Computed values

Task: estimate the PBEsol (partly with r2SCAN force constants) + T-matrix and Boltzmann transport result for an O-on-C substitution (O_C) in 4H-silicon carbide (space group P63mc, no. 186) (4H, hex. C site, net charge +1, 1 unpaired spin, 1E+20 defects/cc, excl. free-carrier scattering, orientation avg.) (remark: the same calculation in r2SCAN missed its lab check on dopants that give free carriers; the defect's scattering is probably a little low; leaves out scattering by the defect's spin or reorientation; from a small supercell, whose images affect the defect strongly).
Answer: lattice thermal conductivity κ_L at 200 K 299 W m-1 K-1, lattice thermal conductivity κ_L at 400 K 133 W m-1 K-1 and lattice thermal conductivity κ_L at 600 K 91.1 W m-1 K-1

Q: What does PBEsol (partly with r2SCAN force constants) + T-matrix and Boltzmann transport give for substitutional N (N_C) in diamond (carbon) (1E20 defects/cc, defect charge +1, free-carrier scattering off) (remark: the same calculation in r2SCAN missed its lab check on dopants that give free carriers)?
A: The lattice thermal conductivity κ_L at 200 K is 4250 W m-1 K-1, the lattice thermal conductivity κ_L at 400 K is 1270 W m-1 K-1 and the lattice thermal conductivity κ_L at 600 K is 822 W m-1 K-1.

Task: estimate the PBEsol (partly with r2SCAN force constants) + T-matrix and Boltzmann transport result for Se on Si's site in diamond cubic Si (space group Fd-3m) (charge +1, 1 unpaired electron, no free-carrier scattering, 1e20 defects/cm³) (remark: the same calculation in r2SCAN missed its lab check on dopants that give free carriers; leaves out scattering by the defect's spin or reorientation; from a small supercell, whose images affect the defect strongly).
Answer: lattice thermal conductivity κ_L at 200 K 95.6 W m-1 K-1, lattice thermal conductivity κ_L at 400 K 50.8 W m-1 K-1 and lattice thermal conductivity κ_L at 600 K 35.3 W m-1 K-1

Task: estimate the r2SCAN + T-matrix and Boltzmann transport result for Sb on Al's site in wurtzite AlN (space group P63mc) (neutral, 1e20 defects/cm³, averaged over directions) (remark: this method missed its lab check).
Answer: lattice thermal conductivity κ_L at 200 K 130 W m-1 K-1, lattice thermal conductivity κ_L at 400 K 85.8 W m-1 K-1 and lattice thermal conductivity κ_L at 600 K 65.2 W m-1 K-1

Q: What does PBEsol (partly with r2SCAN force constants) + T-matrix and Boltzmann transport give for a Rh-on-Al substitution (Rh_Al) in alpha-aluminum oxide (space group R-3c, no. 167) (neutral defects, 1 × 10²⁰ cm⁻³, directionally averaged) (remark: the same calculation in r2SCAN missed its lab check)?
A: The lattice thermal conductivity κ_L at 200 K is 48.8 W m-1 K-1, the lattice thermal conductivity κ_L at 400 K is 21.5 W m-1 K-1 and the lattice thermal conductivity κ_L at 600 K is 14.4 W m-1 K-1.

Task: estimate the r2SCAN + T-matrix and Boltzmann transport result for O on P's site in zinc-blende BP (space group F-43m) (charge -1, O relaxed off the site, no free-carrier scattering, 1e20 defects/cm³) (remark: this method missed its lab check on dopants that give free carriers).
Answer: lattice thermal conductivity κ_L at 200 K 250 W m-1 K-1, lattice thermal conductivity κ_L at 400 K 121 W m-1 K-1 and lattice thermal conductivity κ_L at 600 K 87.9 W m-1 K-1

Task: estimate the HSE06 (partly with r2SCAN force constants) + T-matrix and Boltzmann transport result for Li in an interstitial position (Li_i) in zinc-blende Ge0.5Si0.5 (ordered model, q = +1, n_def = 1×10²⁰ cm⁻³, without phonon-carrier scattering) (remark: the same calculation in r2SCAN missed its lab check on dopants that give free carriers; the real, disordered material conducts heat much less well).
Answer: lattice thermal conductivity κ_L at 200 K 167 W m-1 K-1, lattice thermal conductivity κ_L at 400 K 84.7 W m-1 K-1 and lattice thermal conductivity κ_L at 600 K 57.0 W m-1 K-1

Task: estimate the r2SCAN + T-matrix and Boltzmann transport result for a H-on-O substitution (H_O) in β-gallium(III) oxide (3-fold O site (2 tetrahedral Ga neighbors), q = +1, without phonon–carrier scattering, n_def = 1e20 cm⁻³, isotropic average) (remark: this method missed its lab check on dopants that give free carriers; the defect's scattering is probably a little low).
Answer: lattice thermal conductivity κ_L at 200 K 27.2 W m-1 K-1, lattice thermal conductivity κ_L at 400 K 12.5 W m-1 K-1 and lattice thermal conductivity κ_L at 600 K 8.20 W m-1 K-1

Q: What does HSE06 (partly with r2SCAN force constants) + T-matrix and Boltzmann transport give for a Ge-on-Ga substitution (Ge_Ga) in gallium(III) nitride (charge state +1, free-carrier scattering neglected, defect concentration 1 × 10²⁰ cm⁻³, directionally averaged) (remark: the same calculation in r2SCAN missed its lab check on dopants that give free carriers; the defect's scattering is probably a little low)?
A: The lattice thermal conductivity κ_L at 200 K is 354 W m-1 K-1, the lattice thermal conductivity κ_L at 400 K is 152 W m-1 K-1 and the lattice thermal conductivity κ_L at 600 K is 97.2 W m-1 K-1.

Task: estimate the HSE06 (partly with r2SCAN force constants) + T-matrix and Boltzmann transport result for substitutional O (O_Ge) in germanium (off-site O (O_i-vacancy-like), q = -1, spin moment 1 μ_B per defect, n_def = 1×10²⁰ cm⁻³, carrier scattering not included) (remark: the same calculation in r2SCAN missed its lab check on dopants that give free carriers; leaves out scattering by the defect's spin or reorientation; from a small supercell, whose images affect the defect strongly; rough, as an atom is too loosely held to be harmonic).
Answer: lattice thermal conductivity κ_L at 200 K 34.2 W m-1 K-1, lattice thermal conductivity κ_L at 400 K 21.7 W m-1 K-1 and lattice thermal conductivity κ_L at 600 K 16.4 W m-1 K-1

Task: estimate the HSE06 (partly with r2SCAN force constants) + T-matrix and Boltzmann transport result for a Cu-on-In substitution (Cu_In) in bixbyite indium(III) oxide (space group Ia-3, no. 206) (In site with S6 symmetry, charge state +2, free-carrier scattering neglected, defect concentration 1 × 10²⁰ cm⁻³) (remark: the same calculation in r2SCAN missed its lab check on dopants that give free carriers; the defect's scattering is probably a little low).
Answer: lattice thermal conductivity κ_L at 200 K 18.9 W m-1 K-1, lattice thermal conductivity κ_L at 400 K 8.66 W m-1 K-1 and lattice thermal conductivity κ_L at 600 K 5.93 W m-1 K-1

Task: estimate the r2SCAN + T-matrix and Boltzmann transport result for As on Sn's site in rutile SnO2 (space group P42/mnm) (charge +1, no free-carrier scattering, 1e20 defects/cm³, averaged over directions) (remark: this method missed its lab check on dopants that give free carriers; the defect's scattering is probably a little low).
Answer: lattice thermal conductivity κ_L at 200 K 63.3 W m-1 K-1, lattice thermal conductivity κ_L at 400 K 29.5 W m-1 K-1 and lattice thermal conductivity κ_L at 600 K 19.2 W m-1 K-1

Q: What does PBEsol (partly with r2SCAN force constants) + T-matrix and Boltzmann transport give for N on As's site in cubic BAs (space group F-43m) (charge -1, 1 unpaired electron, N relaxed off the site, no free-carrier scattering, 1e20 defects/cm³) (remark: the same calculation in r2SCAN missed its lab check on dopants that give free carriers; leaves out scattering by the defect's spin or reorientation; from a small supercell, whose images affect the defect strongly)?
A: The lattice thermal conductivity κ_L at 200 K is 190 W m-1 K-1, the lattice thermal conductivity κ_L at 400 K is 115 W m-1 K-1 and the lattice thermal conductivity κ_L at 600 K is 90.9 W m-1 K-1.

Q: What does r2SCAN + T-matrix and Boltzmann transport give for Ni in an interstitial position (Ni_i) in m-hafnia (charge state +2, free-carrier scattering neglected, defect concentration 1 × 10²⁰ cm⁻³, directionally averaged) (remark: this method missed its lab check on dopants that give free carriers; the defect's scattering is probably a little low; the host's anharmonic force constants fit less well than usual)?
A: The lattice thermal conductivity κ_L at 200 K is 17.0 W m-1 K-1, the lattice thermal conductivity κ_L at 400 K is 8.55 W m-1 K-1 and the lattice thermal conductivity κ_L at 600 K is 5.92 W m-1 K-1.

Q: What does PBEsol (partly with r2SCAN force constants) + T-matrix and Boltzmann transport give for a C-on-Ga substitution (C_Ga) in gallium(III) phosphide (q = -1, C relaxed off-site, no electron–phonon scattering, defect density 1e20 cm⁻³) (remark: the same calculation in r2SCAN missed its lab check on dopants that give free carriers; the defect's scattering is probably a little low; from a small supercell, whose images affect the defect strongly)?
A: The lattice thermal conductivity κ_L at 200 K is 50.3 W m-1 K-1, the lattice thermal conductivity κ_L at 400 K is 28.6 W m-1 K-1 and the lattice thermal conductivity κ_L at 600 K is 20.6 W m-1 K-1.

Task: estimate the HSE06 (partly with r2SCAN force constants) + T-matrix and Boltzmann transport result for P on Ga's site in zinc-blende GaAs (space group F-43m) (neutral, 1e20 defects/cm³) (remark: the same calculation in r2SCAN missed its lab check; from a small supercell, whose images affect the defect strongly; the force constants are rough).
Answer: lattice thermal conductivity κ_L at 200 K 20.9 W m-1 K-1, lattice thermal conductivity κ_L at 400 K 13.4 W m-1 K-1 and lattice thermal conductivity κ_L at 600 K 9.89 W m-1 K-1